- amorphous In-Ga-O with In:Ga = 1:1, Ga atom (bonded to 5 O at 1.86 to 2.01 Å), defect-free, quenched sample 2: LAK on r²SCAN geometries (remark: such values missed their lab check; a learned potential made the glass) ⁷¹Ga QCC (C_Q) 9.2 MHz